Calculated properties

| Crystal | Symmetry | Theory | Calculated energy band gap [eV] |
|---|---|---|---|
| Li2AuCl3 | R-3m | HSE06 | 4.3 |
| rhombohedral LuTlF4 | R-3m | PBE | 4.2 |
| LiCa4B3N6 | Im-3m | PBE | 2.2 |
| K2HgPdF6 | Fm-3m | HSE06 | 2.4 |
| monoclinic OsFeBa2O6 | C2/m | r²SCAN+U | 1.1 |
| Pb6Mn6O19 | R-3m | r²SCAN+U | 0.0 |
| monoclinic HfK2S3 | C2/m | r²SCAN | 2.9 |
| rhombohedral LaNaSe2 | R-3m | DD-r²SCANH with spin-orbit coupling | 3.3 |